Simulation summary

Crystal & Symmetry & System & Functional & Seebeck coefficient at 600 K and a carrier concentration of 1e+18 cm⁻³ [uV/K] & Seebeck coefficient at 600 K and a carrier concentration of 1e+19 cm⁻³ [uV/K] & Seebeck coefficient at 600 K and a carrier concentration of 1e+20 cm⁻³ [uV/K] & Seebeck coefficient at 600 K and a carrier concentration of 1e+21 cm⁻³ [uV/K] \\
\hline
ordered Hf0.5Zr0.5O2 & Cmmm & conduction electrons & HSE06 + spin-orbit coupling & -698 & -500 & -306 & -136 \\